Simulation summary

Formula & Space group & System & Theory & Remark & Electron affinity [eV] \\
\hline
GeSb$_2$Se$_2$Te$_2$ & R3m, #160 & two-dimensional crystal, 2-layer & SCAN & doubtful & 5.71 \\
PbSnS$_2$ (lead tin sulfide) & Amm2, #38 & two-dimensional crystal, 1-layer & rVV10 & doubtful & 2.81 \\